First-principles data

1. w-aluminum nitride, complex of Ti at the Al position and Zn at the Al position, minimum-energy configuration at every charge state: DD-r²SCAN (remark: not checked against measurements) Ω_rel at q = 0 6.3 Å^3, strain derivative of the formation energy in charge state 0 under tensile biaxial strain in the (001) plane -162 meV/%, strain coefficient of the formation energy for uniaxial stress along [100], tension positive, charge state q = 0 -58 meV/%
2. rutile tin dioxide, interstitial vanadium diffusion, path: the lowest for long-range travel along one line, charge +3: DFT-PBEsol (remark: the supercell may bias an open shell's anisotropy; not checked against measurements) lowest principal value of the migration dipole tensor, P_saddle − ⟨P_ground⟩ with the ground state averaged over its orientations (positive when it dilates the lattice) 4.8 eV, second-largest eigenvalue of the migration dipole tensor P_sad − ⟨P_gs⟩, ground state averaged over its orientations, positive sign for dilation 4.8 eV, largest eigenvalue of ΔP_ij = P_ij(saddle) − ⟨P_ij(ground state)⟩ averaged over orientations (positive for lattice expansion) 5.1 eV
3. sapphire (alumina), complex of Ga at the Al position and H at an interstitial site, total magnetic moment 1 μB for q = -2 and 0 μB for q = -3, metastable configuration at q = -3: HISS + one-dimensional multiphonon theory with HSE06 coupling (remark: the pair isn't bound at some charges; depends on where the coupling is taken; such values missed their lab check badly, and real capture can be far faster) σ_n(T = 300 K) for direct multiphonon capture of an electron at a defect of charge -2 1.6e-19 cm²
4. the reaction Ta(CH3)NCl2* + H* → TaNCl2* + CH4* on N-terminated ε-TaN(10-11): RPBE//rev-vdW-DF2 activation energy relative to the separately adsorbed reactants 1.72 eV